DFT results

r²SCAN+rVV10 predicts that a free-standing (100) slab of tetragonal (P42/nmc) ZrO2 with 8 cation layers (1 adsorbed NH3 per face per 37 Å² surface unit cell, indices based on a 3.6 × 3.6 × 5.2 Å unit cell) (remark: not checked against measurements; it may have no barrier to the lower form; only metastable) has a mean metal–ligand bond length of surface NH2 species attached to 1 metal centre of 2.12 Å, a ⟨q_Bader⟩ of μ_1-NH2 at the surface of -0.62 e, an average bond length d_avg of surface O coordinated to 3 metal atoms of 2.11 Å, an average Bader charge of 3-fold coordinated surface O of -1.31 e, a ⟨dM–OH⟩ for surface μ_2-OH of 2.20 Å and a mean Bader charge of surface μ_2-OH of -0.73 e.